At the DFT-PBEsol level, a magnesium-for-silicon substitution (Mg_Si) in L21 Co₂FeSi (substitution level 1/8) (remark: doubtful: two programs disagree under PBEsol) shows an average DOS within approximately ±0.4 eV of the Fermi level of 0.974 states/eV per atom.
According to r2SCAN+D3(BJ), a nitrogen-for-sulfur substitution (N_S) (site 1 of 6) in S6 Ta1 W2 in Cm (substitution level 1/30) (remark: doubtful: the average over energy may be far from the value at the Fermi level itself, and can even change the other way) has an average DOS within approximately ±0.4 eV of the Fermi level of 0.287 states/eV per atom.
At the DFT-HSE06 level, a neutral missing fluorine atom (v_F) in F6 Hg1 Na1 Rb1 in P312 (27-atom host supercell) (remark: doubtful: the average over energy may be far from the value at the Fermi level itself, and can even change the other way) shows an average DOS within approximately ±0.4 eV of the Fermi level of 0.315 states/eV per atom.
At the WC level, Fe5 Mn1 in P6/mmm shows an average DOS within approximately ±0.4 eV of the Fermi level of 1.466 states/eV per atom.
According to DFT-HSE06, Fe13 Si3 in Pm3̄m has an average DOS within approximately ±0.4 eV of the Fermi level of 0.371 states/eV per atom, a degree of spin polarisation around E_F of -34.65 % and a maximum site-projected spin moment of 3.046 μB.
According to SG4, Rh3 Si1 Y2 in P6₃/mmc has an average DOS within approximately ±0.4 eV of the Fermi level of 0.513 states/eV per atom.
At the vdW-DF3-opt1 level, an arsenic-for-germanium substitution (As_Ge) (site 7 of 9) in Ge9 Sn5 in Imm2 (substitution level 1/18) shows an average DOS within approximately ±0.4 eV of the Fermi level of 0.174 states/eV per atom.
According to DFT-r2SCAN, a neutral platinum self-interstitial (Ptᵢ) in Bi5 Pt1 Sr8 in I4̄ (28-atom host supercell) has an average DOS within approximately ±0.4 eV of the Fermi level of 0.231 states/eV per atom.
According to r2SCAN+rVV10, Mg2 Sn5 in P4/mbm (remark: doubtful) has an average DOS within approximately ±0.4 eV of the Fermi level of 0.429 states/eV per atom.
According to HISS, an yttrium-for-scandium substitution (Y_Sc) in Ge1 Sc1 Se1 in P4/nmm (25% Y-doped) has an average DOS within approximately ±0.4 eV of the Fermi level of 0.229 states/eV per atom.
According to DFT-r2SCAN, Li substituting for Zn (next to 4 Co and 8 Zn) in MnCoZn2 in P4mm (1 in 16) has an average DOS within approximately ±0.4 eV of the Fermi level of 0.504 states/eV per atom, a degree of spin polarisation around E_F of -27.67 %, a total spin magnetic moment of the cell of 9.54 μB and a maximum site-projected spin moment of 3.838 μB.
At the DFT-HSE06 level, neutral oxygen at an interstitial site (Oᵢ) in C1 Sb3 Zr5 in P6₃/mcm (36-atom host supercell) shows an average DOS within approximately ±0.4 eV of the Fermi level of 0.412 states/eV per atom.